Relaxed structures from a DFT study of Ru substituting for Al at the coincidence interface of NiAl(110) with N-terminated wurtzite AlN(000-1)

They can include metastable forms and reference structures, such as a clean host or a free molecule. Learned potentials proposed many of the starting structures, and made any amorphous part.

A periodic cell (Al97N44Ni54Ru), relaxed in r2SCAN with the first 38 atoms held:
196
Lattice="0 8.0993 0 -11.4542 0 0 0.2327 -0.3445 24.4566" pbc="T T T"
N -10.831 3.317 20.547
N -6.683 7.758 20.545
N -9.78 0.406 20.621
N -1.451 1.138 20.65
N -4.585 1.871 20.622
N -7.696 2.583 20.568
N -2.509 4.079 20.589
N -5.62 4.825 20.615
N -8.712 5.543 20.612
N -0.382 6.274 20.596
N -3.549 7.023 20.559
Al -2.155 5.847 21.09
Al -3.206 0.655 21.216
Al -6.334 1.389 21.159
Al -9.443 2.183 21.192
Al -1.115 2.923 21.241
Al -10.458 5.036 21.162
Al -5.301 6.611 21.161
Al -0.059 -0.08 21.291
Al -4.247 3.633 21.283
Al -7.349 4.309 21.256
Al -8.4 7.311 21.261
Ni -6.362 7.704 23.45
Ni -9.267 3.592 23.529
Ni -3.523 7.71 23.565
Al -10.706 1.596 23.739
Al -7.821 1.606 23.709
Al -4.938 1.633 23.685
Al -2.098 1.623 23.724
Ni -6.432 3.643 23.675
Ni -0.684 3.629 23.657
Ni -3.584 3.658 23.727
Al -7.819 5.661 23.746
Ni -9.199 7.661 23.707
Ni -0.631 7.693 23.741
Al -10.674 5.668 23.791
Al -4.978 5.652 23.759
Al -2.094 5.662 23.805
Al -10.913 3.971 1.223
Al -8.073 3.97 1.228
Al -8.02 8.027 1.225
Al -5.206 8.04 1.183
Al -2.359 8.036 1.237
Ni -9.481 1.927 1.272
Ni -0.918 1.948 1.294
Ni -6.615 1.975 1.271
Ni -3.777 1.977 1.295
Al -5.208 3.984 1.268
Al -2.337 3.985 1.256
Ni -9.463 6.002 1.329
Ni -6.629 5.989 1.339
Ni -3.792 6.015 1.301
Ni -0.894 6.01 1.303
Al -10.911 8.024 1.271
Al -10.948 1.947 3.284
Al -8.056 1.946 3.268
Al -5.174 1.949 3.288
Al -2.345 1.951 3.307
Ni -9.506 3.968 3.26
Ni -6.617 3.976 3.31
Ni -3.757 3.98 3.317
Ni -0.916 3.972 3.265
Al -10.941 5.995 3.32
Al -8.06 5.997 3.323
Al -5.181 6 3.331
Al -2.337 5.998 3.324
Ni -9.493 8.022 3.289
Ni -6.603 8.024 3.251
Ni -3.769 8.024 3.263
Ni -0.928 8.023 3.29
Ni -9.522 1.926 5.242
Ni -6.596 1.934 5.236
Ni -0.95 1.927 5.335
Al -10.948 3.966 5.299
Al -8.078 3.97 5.284
Al -5.192 3.968 5.337
Ni -9.528 6.001 5.338
Ni -6.616 5.974 5.334
Al -10.954 8.014 5.303
Al -8.049 8.009 5.28
Al -5.175 8.01 5.314
Al -2.349 8.013 5.34
Ni -3.743 1.941 5.357
Al -2.327 3.966 5.363
Ni -3.733 5.981 5.384
Ni -0.927 6.002 5.388
Al -8.05 1.947 7.175
Ni -9.522 -0.085 7.274
Ni -6.618 -0.1 7.301
Ni -0.914 -0.092 7.345
Al -10.953 1.962 7.296
Al -5.225 1.951 7.32
Ni -9.483 3.955 7.275
Ni -6.687 4.001 7.327
Al -8.086 6.006 7.325
Ni -3.727 -0.076 7.385
Ni -3.834 3.977 7.368
Ni -0.86 3.955 7.353
Al -10.911 5.945 7.416
Al -5.205 6.015 7.375
Al -2.352 2.002 7.508
Al -2.313 5.918 7.521
Ni -9.435 1.936 9.098
Al -8.06 0.055 9.25
Ni -6.769 2.071 9.21
Al -2.244 -0.066 9.393
Al -10.809 -0.047 9.372
Al -5.29 -0.024 9.369
Ni -0.733 1.898 9.423
Ni -10.849 3.932 9.384
Al -8.263 3.999 9.404
Al -5.309 4.063 9.358
Ni -9.444 6.115 9.431
Ni -6.739 6.099 9.389
Ni -4.043 1.989 9.483
Ru -2.335 3.916 9.477
Ni -0.717 6.046 9.513
Ni -3.836 6.1 9.479
Ni -3.708 -0.079 11.211
Al -10.268 2.196 11.233
Ni -0.664 0.043 11.293
Al -5.801 1.979 11.304
Ni -4.048 3.835 11.335
Ni -6.854 4.362 11.283
Al -10.699 5.307 11.297
Al -2.262 5.819 11.336
Al -8.097 6.508 11.32
Al -2.505 1.889 11.361
Ni -0.839 3.475 11.356
Al -5.24 6.12 11.364
N -9.508 2.159 13.007
N -8.35 7.263 13.043
N -3.16 0.773 13.076
N -6.261 1.462 13.074
N -0.088 -0.033 13.174
N -7.364 4.383 13.197
N -10.479 5.181 13.178
N -2.152 5.872 13.23
N -5.268 6.584 13.203
N -1.139 2.94 13.258
N -4.227 3.671 13.281
Al -9.78 0.381 13.614
Al -7.73 2.619 13.603
Al -10.838 3.39 13.715
Al -3.511 7.089 13.718
Al -6.633 7.803 13.669
Al -1.398 1.157 13.771
Al -4.542 1.918 13.775
Al -2.496 4.125 13.793
Al -5.626 4.807 13.781
Al -8.722 5.544 13.78
Al -0.417 6.346 13.771
N -9.762 0.389 15.551
N -7.703 2.595 15.554
N -10.799 3.35 15.621
N -8.732 5.556 15.649
N -3.526 7.056 15.63
N -6.66 7.778 15.581
N -1.444 1.139 15.655
N -4.562 1.869 15.652
N -2.487 4.097 15.69
N -5.617 4.82 15.67
N -0.399 6.293 15.665
Al -0.049 -0.042 16.209
Al -3.184 0.698 16.244
Al -6.325 1.428 16.185
Al -9.431 2.14 16.172
Al -1.103 2.903 16.214
Al -4.236 3.638 16.232
Al -7.362 4.347 16.2
Al -10.475 5.104 16.226
Al -2.151 5.857 16.23
Al -5.282 6.588 16.192
Al -8.399 7.322 16.193
N -0.065 -0.019 18.116
N -3.194 0.722 18.136
N -6.323 1.446 18.088
N -9.441 2.165 18.078
N -1.116 2.914 18.111
N -4.249 3.654 18.126
N -7.366 4.378 18.104
N -10.476 5.122 18.121
N -2.155 5.873 18.132
N -5.291 6.603 18.095
N -8.415 7.335 18.092
Al -9.78 0.422 18.713
Al -1.443 1.165 18.73
Al -4.583 1.903 18.708
Al -7.705 2.623 18.672
Al -10.823 3.353 18.663
Al -2.501 4.098 18.689
Al -5.624 4.841 18.7
Al -8.726 5.575 18.7
Al -0.394 6.319 18.69
Al -3.547 7.059 18.669
Al -6.673 7.787 18.657

A periodic cell (Al97N44Ni54Ru), relaxed in r2SCAN with the first 38 atoms held:
196
Lattice="0 8.0993 0 -11.4542 0 0 0.2327 -0.3445 24.4566" pbc="T T T"
N -10.831 3.317 20.547
N -6.683 7.758 20.545
N -9.78 0.406 20.621
N -1.451 1.138 20.65
N -4.585 1.871 20.622
N -7.696 2.583 20.568
N -2.509 4.079 20.589
N -5.62 4.825 20.615
N -8.712 5.543 20.612
N -0.382 6.274 20.596
N -3.549 7.023 20.559
Al -2.155 5.847 21.09
Al -3.206 0.655 21.216
Al -6.334 1.389 21.159
Al -9.443 2.183 21.192
Al -1.115 2.923 21.241
Al -10.458 5.036 21.162
Al -5.301 6.611 21.161
Al -0.059 -0.08 21.291
Al -4.247 3.633 21.283
Al -7.349 4.309 21.256
Al -8.4 7.311 21.261
Ni -6.362 7.704 23.45
Ni -9.267 3.592 23.529
Ni -3.523 7.71 23.565
Al -10.706 1.596 23.739
Al -7.821 1.606 23.709
Al -4.938 1.633 23.685
Al -2.098 1.623 23.724
Ni -6.432 3.643 23.675
Ni -0.684 3.629 23.657
Ni -3.584 3.658 23.727
Al -7.819 5.661 23.746
Ni -9.199 7.661 23.707
Ni -0.631 7.693 23.741
Al -10.674 5.668 23.791
Al -4.978 5.652 23.759
Al -2.094 5.662 23.805
Al -10.904 3.977 1.228
Al -8.07 3.979 1.23
Al -8.013 8.035 1.224
Al -5.196 8.049 1.185
Al -2.35 8.043 1.236
Ni -9.472 1.934 1.266
Ni -6.613 1.983 1.27
Ni -3.764 1.987 1.299
Ni -0.904 1.955 1.293
Al -5.201 3.993 1.266
Al -2.321 3.993 1.258
Ni -9.455 6.007 1.325
Ni -6.625 5.999 1.336
Ni -3.781 6.021 1.304
Ni -0.883 6.012 1.3
Al -10.902 8.031 1.27
Ni -6.594 -0.045 3.255
Al -10.928 1.973 3.283
Al -8.05 1.972 3.277
Al -5.164 1.974 3.272
Al -2.314 1.976 3.306
Ni -9.492 3.993 3.276
Ni -6.612 4.002 3.3
Ni -3.736 4 3.311
Ni -0.894 3.997 3.288
Al -10.92 6.021 3.319
Al -8.05 6.024 3.328
Al -5.172 6.028 3.317
Al -2.314 6.024 3.322
Ni -9.477 8.043 3.284
Ni -0.911 8.046 3.279
Ni -3.745 8.052 3.27
Ni -6.559 1.984 5.229
Al -10.935 -0.034 5.288
Al -8.02 -0.047 5.274
Al -5.152 -0.048 5.316
Ni -9.522 1.992 5.268
Ni -3.726 1.992 5.31
Ni -0.902 2.001 5.349
Al -10.929 4.018 5.332
Al -8.056 4.016 5.289
Al -5.16 4.009 5.319
Ni -6.583 6.014 5.333
Ni -3.729 6.026 5.345
Al -2.315 -0.041 5.351
Al -2.304 4.017 5.364
Ni -9.515 6.04 5.358
Ni -0.885 6.046 5.386
Ni -9.474 0.005 7.197
Al -7.999 1.999 7.154
Ni -6.581 -0.058 7.321
Al -5.161 1.985 7.311
Ni -9.471 4.025 7.293
Ni -6.61 4.029 7.302
Al -8.044 6.047 7.32
Ni -3.728 -0.033 7.403
Ni -0.847 -0.025 7.355
Al -10.946 1.995 7.398
Al -2.332 1.985 7.403
Ni -3.773 4.018 7.384
Ni -0.878 4.016 7.415
Al -5.167 6.048 7.376
Al -2.307 6.028 7.413
Al -10.892 6.048 7.485
Ni -9.329 1.998 9.06
Al -8.092 0.048 9.236
Ni -6.685 2.051 9.178
Al -2.171 -0.103 9.384
Al -5.247 -0.01 9.383
Ni -10.784 3.888 9.429
Al -8.156 3.996 9.378
Al -5.292 4.05 9.359
Al -2.4 3.958 9.411
Ni -9.38 6.014 9.432
Ni -6.679 6.121 9.398
Ru -10.739 -0.045 9.473
Ni -0.936 1.95 9.451
Ni -3.86 1.966 9.461
Ni -0.859 5.848 9.502
Ni -3.756 6.059 9.477
Ni -3.649 -0.05 11.206
Al -10.347 2.039 11.152
Ni -0.925 3.672 11.239
Ni -0.675 -0.086 11.335
Al -5.756 1.961 11.293
Ni -4.015 3.845 11.322
Ni -6.816 4.369 11.279
Al -10.746 5.459 11.283
Al -8.079 6.508 11.311
Al -2.259 5.923 11.425
Al -5.199 6.15 11.367
Al -2.443 1.929 11.536
N -9.566 2.129 12.949
N -8.375 7.244 13.039
N -3.186 0.76 13.124
N -6.282 1.448 13.059
N -1.219 2.885 13.142
N -0.131 -0.061 13.232
N -7.388 4.366 13.177
N -10.52 5.161 13.159
N -5.291 6.569 13.216
N -4.247 3.649 13.281
N -2.184 5.867 13.305
Al -9.809 0.361 13.607
Al -7.768 2.6 13.563
Al -10.887 3.36 13.655
Al -6.656 7.79 13.666
Al -1.427 1.119 13.818
Al -4.578 1.905 13.791
Al -2.53 4.106 13.79
Al -5.65 4.791 13.772
Al -8.753 5.519 13.763
Al -0.441 6.318 13.81
Al -3.549 7.083 13.754
N -9.783 0.375 15.545
N -7.733 2.581 15.53
N -10.839 3.331 15.576
N -8.756 5.538 15.636
N -6.683 7.766 15.58
N -1.466 1.132 15.68
N -4.591 1.858 15.663
N -2.501 4.076 15.688
N -5.637 4.806 15.664
N -0.415 6.275 15.692
N -3.552 7.047 15.657
Al -0.062 -0.057 16.218
Al -6.356 1.418 16.183
Al -9.457 2.129 16.154
Al -1.122 2.894 16.231
Al -4.256 3.628 16.233
Al -7.383 4.331 16.188
Al -10.493 5.079 16.219
Al -2.173 5.841 16.234
Al -5.309 6.575 16.197
Al -8.42 7.305 16.187
Al -3.212 0.69 16.26
N -0.075 -0.026 18.121
N -3.208 0.718 18.146
N -6.34 1.441 18.086
N -9.456 2.159 18.065
N -1.125 2.908 18.118
N -4.261 3.649 18.126
N -7.379 4.369 18.096
N -10.484 5.107 18.115
N -2.168 5.863 18.135
N -5.307 6.595 18.098
N -8.428 7.326 18.088
Al -9.789 0.417 18.711
Al -1.453 1.158 18.734
Al -4.598 1.898 18.709
Al -7.719 2.618 18.67
Al -10.831 3.345 18.668
Al -2.512 4.092 18.694
Al -5.638 4.834 18.701
Al -8.736 5.567 18.698
Al -0.403 6.309 18.687
Al -3.56 7.051 18.67
Al -6.687 7.781 18.657

A periodic cell (Al97N44Ni54Ru), relaxed in r2SCAN with the first 38 atoms held:
196
Lattice="0 8.0993 0 -11.4542 0 0 0.2327 -0.3445 24.4566" pbc="T T T"
N -10.831 3.317 20.547
N -6.683 7.758 20.545
N -9.78 0.406 20.621
N -1.451 1.138 20.65
N -4.585 1.871 20.622
N -7.696 2.583 20.568
N -2.509 4.079 20.589
N -5.62 4.825 20.615
N -8.712 5.543 20.612
N -0.382 6.274 20.596
N -3.549 7.023 20.559
Al -2.155 5.847 21.09
Al -3.206 0.655 21.216
Al -6.334 1.389 21.159
Al -9.443 2.183 21.192
Al -1.115 2.923 21.241
Al -10.458 5.036 21.162
Al -5.301 6.611 21.161
Al -0.059 -0.08 21.291
Al -4.247 3.633 21.283
Al -7.349 4.309 21.256
Al -8.4 7.311 21.261
Ni -6.362 7.704 23.45
Ni -9.267 3.592 23.529
Ni -3.523 7.71 23.565
Al -10.706 1.596 23.739
Al -7.821 1.606 23.709
Al -4.938 1.633 23.685
Al -2.098 1.623 23.724
Ni -6.432 3.643 23.675
Ni -0.684 3.629 23.657
Ni -3.584 3.658 23.727
Al -7.819 5.661 23.746
Ni -9.199 7.661 23.707
Ni -0.631 7.693 23.741
Al -10.674 5.668 23.791
Al -4.978 5.652 23.759
Al -2.094 5.662 23.805
Al -10.909 3.976 1.226
Al -8.069 3.976 1.229
Al -8.018 8.032 1.228
Al -5.204 8.045 1.184
Al -2.355 8.04 1.236
Ni -9.474 1.933 1.269
Ni -6.614 1.98 1.272
Ni -3.775 1.981 1.296
Ni -0.911 1.953 1.295
Al -5.204 3.989 1.269
Al -2.332 3.99 1.259
Ni -9.457 6.007 1.327
Ni -6.626 5.995 1.336
Ni -3.79 6.018 1.303
Ni -0.888 6.014 1.304
Al -10.903 8.03 1.27
Al -10.936 1.963 3.282
Al -8.048 1.961 3.278
Al -5.171 1.964 3.286
Al -2.336 1.964 3.302
Ni -9.494 3.983 3.256
Ni -6.61 3.992 3.31
Ni -3.749 3.992 3.325
Ni -0.91 3.986 3.281
Al -10.927 6.009 3.318
Al -8.053 6.014 3.327
Al -5.179 6.015 3.327
Al -2.328 6.013 3.32
Ni -9.485 8.039 3.299
Ni -6.596 8.041 3.256
Ni -3.761 8.036 3.261
Ni -0.919 8.036 3.281
Al -10.947 -0.061 5.305
Al -8.034 -0.069 5.287
Al -5.16 -0.064 5.32
Al -2.338 -0.058 5.338
Ni -9.518 1.952 5.255
Ni -6.571 1.965 5.253
Ni -3.735 1.977 5.332
Ni -0.935 1.964 5.318
Al -10.945 3.992 5.309
Al -8.066 3.992 5.28
Al -5.167 3.993 5.348
Ni -9.52 6.022 5.349
Ni -6.596 5.994 5.339
Al -2.313 3.994 5.381
Ni -3.731 6.007 5.363
Ni -0.909 6.022 5.37
Al -8.028 1.963 7.174
Ni -9.518 -0.066 7.282
Ni -6.586 -0.083 7.312
Al -10.954 1.997 7.29
Al -5.191 1.98 7.331
Ni -9.479 3.972 7.259
Ni -6.661 4.02 7.32
Al -8.067 6.032 7.321
Ni -0.902 -0.059 7.362
Ni -3.721 -0.044 7.411
Al -2.327 1.977 7.445
Ni -3.752 4.012 7.435
Al -10.9 5.97 7.419
Al -5.177 6.028 7.381
Al -2.316 6.021 7.43
Ni -0.899 4.004 7.458
Ni -9.421 1.963 9.076
Ni -6.751 2.076 9.214
Al -8.045 0.076 9.252
Al -10.818 -0.032 9.367
Al -5.264 -0.045 9.382
Ni -10.733 4.023 9.408
Al -8.226 4.026 9.384
Al -5.333 4.068 9.37
Ni -0.843 5.992 9.442
Ni -6.718 6.108 9.385
Ni -9.42 6.162 9.431
Al -2.208 0.064 9.461
Ni -4.031 1.979 9.478
Ni -0.613 1.991 9.468
Al -2.363 3.875 9.488
Ni -3.731 6.025 9.466
Ni -3.709 -0.063 11.208
Al -10.158 2.329 11.198
Al -5.777 1.952 11.312
Ni -0.784 3.683 11.251
Ni -4.073 3.841 11.337
Ni -6.847 4.379 11.28
Al -10.752 5.545 11.322
Al -8.067 6.514 11.326
Ni -0.584 7.802 11.319
Ru -2.336 1.898 11.373
Al -2.247 5.934 11.405
Al -5.186 6.129 11.38
N -9.52 2.167 12.986
N -8.355 7.259 13.047
N -3.21 0.711 13.138
N -6.274 1.451 13.074
N -1.158 2.925 13.141
N -0.091 -0.05 13.19
N -7.378 4.375 13.189
N -10.489 5.182 13.193
N -5.298 6.554 13.234
N -4.245 3.654 13.281
N -2.176 5.863 13.284
Al -9.787 0.379 13.603
Al -7.734 2.614 13.602
Al -1.43 1.131 13.732
Al -10.861 3.39 13.693
Al -6.639 7.792 13.68
Al -4.546 1.895 13.775
Al -2.513 4.096 13.768
Al -5.643 4.79 13.788
Al -8.733 5.537 13.782
Al -0.43 6.335 13.799
Al -3.552 7.061 13.76
N -9.771 0.387 15.543
N -1.453 1.135 15.632
N -7.716 2.589 15.551
N -10.823 3.341 15.599
N -6.672 7.772 15.592
N -4.577 1.861 15.658
N -2.49 4.077 15.674
N -5.629 4.805 15.678
N -8.74 5.548 15.652
N -0.41 6.287 15.684
N -3.543 7.039 15.663
Al -0.059 -0.043 16.202
Al -3.193 0.691 16.238
Al -6.336 1.423 16.188
Al -9.445 2.136 16.164
Al -1.116 2.889 16.215
Al -4.242 3.627 16.229
Al -7.372 4.339 16.203
Al -10.485 5.095 16.222
Al -2.163 5.839 16.23
Al -5.299 6.576 16.202
Al -8.411 7.317 16.193
N -0.072 -0.021 18.113
N -3.197 0.718 18.134
N -6.33 1.444 18.091
N -9.45 2.163 18.072
N -1.121 2.907 18.11
N -4.252 3.65 18.125
N -7.373 4.373 18.107
N -10.481 5.114 18.118
N -2.16 5.863 18.134
N -5.301 6.598 18.103
N -8.424 7.332 18.093
Al -9.787 0.42 18.711
Al -1.449 1.159 18.73
Al -4.587 1.898 18.705
Al -7.711 2.619 18.671
Al -10.828 3.349 18.664
Al -2.505 4.092 18.69
Al -5.629 4.835 18.7
Al -8.732 5.571 18.698
Al -0.399 6.315 18.684
Al -3.552 7.053 18.665
Al -6.68 7.784 18.657

A periodic cell (Al97N44Ni54Ru), relaxed in r2SCAN with the first 38 atoms held:
196
Lattice="0 8.0993 0 -11.4542 0 0 0.2327 -0.3445 24.4566" pbc="T T T"
N -10.831 3.317 20.547
N -6.683 7.758 20.545
N -9.78 0.406 20.621
N -1.451 1.138 20.65
N -4.585 1.871 20.622
N -7.696 2.583 20.568
N -2.509 4.079 20.589
N -5.62 4.825 20.615
N -8.712 5.543 20.612
N -0.382 6.274 20.596
N -3.549 7.023 20.559
Al -2.155 5.847 21.09
Al -3.206 0.655 21.216
Al -6.334 1.389 21.159
Al -9.443 2.183 21.192
Al -1.115 2.923 21.241
Al -10.458 5.036 21.162
Al -5.301 6.611 21.161
Al -0.059 -0.08 21.291
Al -4.247 3.633 21.283
Al -7.349 4.309 21.256
Al -8.4 7.311 21.261
Ni -6.362 7.704 23.45
Ni -9.267 3.592 23.529
Ni -3.523 7.71 23.565
Al -10.706 1.596 23.739
Al -7.821 1.606 23.709
Al -4.938 1.633 23.685
Al -2.098 1.623 23.724
Ni -6.432 3.643 23.675
Ni -0.684 3.629 23.657
Ni -3.584 3.658 23.727
Al -7.819 5.661 23.746
Ni -9.199 7.661 23.707
Ni -0.631 7.693 23.741
Al -10.674 5.668 23.791
Al -4.978 5.652 23.759
Al -2.094 5.662 23.805
Al -10.909 3.977 1.224
Al -8.073 3.977 1.226
Al -8.021 8.035 1.225
Al -5.206 8.047 1.184
Al -2.355 8.042 1.237
Ni -9.477 1.934 1.273
Ni -6.62 1.981 1.269
Ni -3.776 1.984 1.297
Ni -0.91 1.954 1.297
Al -5.21 3.991 1.267
Al -2.333 3.99 1.256
Ni -9.459 6.011 1.323
Ni -6.633 5.998 1.333
Ni -3.79 6.019 1.302
Ni -0.889 6.013 1.298
Al -10.907 8.032 1.271
Al -10.934 1.968 3.286
Al -8.059 1.965 3.282
Al -5.184 1.969 3.279
Al -2.331 1.969 3.301
Ni -9.495 3.991 3.257
Ni -6.626 3.996 3.307
Ni -3.757 3.993 3.315
Ni -0.905 3.992 3.271
Al -10.929 6.013 3.314
Al -8.056 6.018 3.327
Al -5.189 6.022 3.318
Al -2.334 6.018 3.313
Ni -9.487 8.038 3.294
Ni -6.611 8.047 3.253
Ni -3.766 8.047 3.258
Ni -0.916 8.037 3.291
Ni -6.587 1.973 5.249
Al -10.941 -0.05 5.309
Al -8.046 -0.058 5.292
Al -5.175 -0.056 5.307
Al -2.343 -0.05 5.331
Ni -9.532 1.961 5.273
Ni -3.75 1.983 5.312
Ni -0.917 1.975 5.334
Al -10.939 4.001 5.31
Al -8.075 4 5.293
Al -5.184 4.002 5.334
Al -2.327 4.005 5.346
Ni -9.519 6.032 5.341
Ni -6.606 6.004 5.341
Ni -3.752 6.018 5.344
Ni -0.912 6.038 5.359
Al -8.031 1.98 7.176
Ni -6.592 -0.067 7.311
Ni -9.529 -0.049 7.297
Ni -0.879 -0.038 7.342
Al -5.189 1.992 7.317
Ni -9.477 4.003 7.291
Ni -6.654 4.036 7.332
Al -8.08 6.045 7.329
Ni -3.753 -0.04 7.379
Al -10.95 2.026 7.386
Al -2.357 1.979 7.382
Ni -3.776 4.027 7.402
Ni -0.93 4.009 7.358
Al -10.924 5.979 7.411
Al -5.187 6.04 7.381
Al -2.315 6.032 7.411
Ni -9.305 1.995 9.145
Ni -6.704 2.088 9.201
Al -8.034 0.067 9.255
Al -2.246 -0.1 9.376
Al -5.253 -0.015 9.377
Al -10.825 0.053 9.389
Ni -1.008 1.918 9.431
Ni -3.877 1.981 9.445
Ni -10.873 3.847 9.368
Al -2.345 3.995 9.404
Al -8.237 4.064 9.416
Al -5.307 4.068 9.373
Ni -6.729 6.119 9.394
Ni -9.488 6.154 9.419
Ni -3.752 6.041 9.476
Ni -0.746 5.995 9.515
Ni -3.672 -0.072 11.198
Ru -10.449 2.051 11.156
Ni -0.666 0.156 11.303
Al -5.734 1.961 11.301
Ni -0.951 3.591 11.267
Ni -3.98 3.865 11.309
Ni -6.827 4.365 11.283
Al -10.654 5.225 11.278
Al -8.103 6.505 11.313
Al -2.224 5.926 11.405
Al -5.208 6.142 11.361
Al -2.507 1.909 11.538
N -8.352 7.237 13.043
N -3.173 0.764 13.118
N -6.254 1.451 13.066
N -9.506 2.14 13.058
N -0.102 -0.057 13.19
N -1.2 2.904 13.182
N -7.356 4.364 13.185
N -10.489 5.147 13.162
N -5.272 6.571 13.212
N -4.222 3.654 13.275
N -2.157 5.882 13.284
Al -9.782 0.364 13.601
Al -7.731 2.602 13.596
Al -10.854 3.349 13.667
Al -3.53 7.086 13.747
Al -6.638 7.791 13.666
Al -1.399 1.125 13.803
Al -4.557 1.912 13.8
Al -2.509 4.123 13.792
Al -5.625 4.796 13.776
Al -8.725 5.513 13.77
Al -0.409 6.323 13.783
N -9.767 0.369 15.55
N -7.705 2.584 15.554
N -10.825 3.335 15.594
N -8.737 5.537 15.641
N -6.666 7.769 15.582
N -1.448 1.131 15.671
N -4.571 1.863 15.669
N -2.489 4.085 15.69
N -5.618 4.81 15.668
N -0.397 6.281 15.674
N -3.536 7.05 15.651
Al -9.442 2.129 16.149
Al -0.045 -0.056 16.216
Al -6.336 1.418 16.192
Al -1.109 2.897 16.225
Al -4.239 3.633 16.238
Al -7.364 4.334 16.197
Al -10.479 5.083 16.219
Al -2.153 5.849 16.23
Al -5.292 6.579 16.196
Al -8.406 7.306 16.188
Al -3.192 0.692 16.257
N -0.068 -0.025 18.12
N -3.197 0.719 18.144
N -6.328 1.44 18.093
N -9.447 2.16 18.067
N -1.119 2.908 18.117
N -4.251 3.65 18.13
N -7.368 4.372 18.102
N -10.477 5.111 18.116
N -2.157 5.867 18.133
N -5.296 6.597 18.098
N -8.418 7.327 18.09
Al -9.781 0.418 18.709
Al -1.445 1.159 18.733
Al -4.587 1.899 18.71
Al -7.711 2.618 18.668
Al -10.823 3.346 18.663
Al -2.503 4.094 18.692
Al -5.628 4.836 18.702
Al -8.728 5.569 18.698
Al -0.394 6.311 18.688
Al -3.55 7.053 18.669
Al -6.678 7.781 18.658
